wurtzite AlN (P63mc), Ge on Al's site next to Mg on Al's site, charge -1, spin 1/2, about C1 symmetry, nucleus: Al with 4 N at 1.84 to 1.90 Å, 3.22 Å from the atom with the most spin; hybrid DFT (HSE06) (remark: this charge is never the stable one; the isotropic part lacks core polarization); ²⁷Al Fermi contact coupling A_iso 22.2 MHz; ²⁷Al anisotropic hyperfine constant b (A∥ = a + 2b) 2.13 MHz